DFT results

Compound	Space group	Theory	Result
CoTeS	P3m1	r2SCAN+rVV10	ε″ (interband, 3 eV) 11; ε″ (interband, 5 eV) 5.6
AuSb2Se	C2/m	DFT-r2SCAN	ε″ (interband, 3 eV) 7.1; ε″ (interband, 5 eV) 3.2
YNiCu	P-6m2	DFT-r2SCAN	ε″ (interband, 0.5 eV) 44; ε″ (interband, 0.75 eV) 52; ε″ (interband, 1 eV) 29; ε″ (interband, 1.25 eV) 28; ε″ (interband, 1.5 eV) 26; ε″ (interband, 2 eV) 20
CaCu6Au6	Immm	DFT-r2SCAN	ε″ (interband, 3 eV) 8.8; ε″ (interband, 5 eV) 4.4
Rh2GeSb	P21/m	DFT-r2SCAN	ε″ (interband, 0.5 eV) 7.7; ε″ (interband, 0.75 eV) 12; ε″ (interband, 1 eV) 20; ε″ (interband, 1.25 eV) 26; ε″ (interband, 1.5 eV) 22; ε″ (interband, 2 eV) 23
Ti6O	P-31m	DFT-r2SCAN	ε″ (interband, 3 eV) 15; ε″ (interband, 5 eV) 6.0
Sn2Y3Si2	C2/m	DFT-r2SCAN	ε″ (interband, 0.5 eV) 39; ε″ (interband, 0.75 eV) 32; ε″ (interband, 1 eV) 25; ε″ (interband, 1.25 eV) 20; ε″ (interband, 1.5 eV) 22; ε″ (interband, 2 eV) 17
Sn3AlZr12	P4/mmm	DFT-r2SCAN	ε″ (interband, 3 eV) 14; ε″ (interband, 5 eV) 8.7
Au2PtMg4	R-3m	DFT-r2SCAN	ε″ (interband, 0.5 eV) 43; ε″ (interband, 0.75 eV) 33; ε″ (interband, 1 eV) 29; ε″ (interband, 1.25 eV) 33; ε″ (interband, 1.5 eV) 38; ε″ (interband, 2 eV) 19
PtZn2	Cmcm	DFT-r2SCAN	ε″ (interband, 0.5 eV) 17; ε″ (interband, 0.75 eV) 29; ε″ (interband, 1 eV) 37; ε″ (interband, 1.25 eV) 26; ε″ (interband, 1.5 eV) 17; ε″ (interband, 2 eV) 11
Ni2ScYB2C2	P4mm	DFT-r2SCAN	ε″ (interband, 3 eV) 11; ε″ (interband, 5 eV) 6.3
ZnIrSc2	Fm-3m	DFT-r2SCAN	ε″ (interband, 3 eV) 11; ε″ (interband, 5 eV) 11
AuCu3-type Pb3La	-	DFT-r2SCAN	ε″ (interband, 3 eV) 11; ε″ (interband, 5 eV) 5.9
SrPt2Ga	R-3m	DFT-r2SCAN	ε″ (interband, 0.5 eV) 70; ε″ (interband, 0.75 eV) 44; ε″ (interband, 1 eV) 38; ε″ (interband, 1.25 eV) 32; ε″ (interband, 1.5 eV) 22; ε″ (interband, 2 eV) 13
Ti6CTe	R-3m	DFT-r2SCAN	ε″ (interband, 3 eV) 12; ε″ (interband, 5 eV) 7.5
vanadium monoboride	Pnma	DFT-r2SCAN	ε″ (interband, 0.5 eV) 57; ε″ (interband, 0.75 eV) 51; ε″ (interband, 1 eV) 42; ε″ (interband, 1.25 eV) 34; ε″ (interband, 1.5 eV) 29; ε″ (interband, 2 eV) 22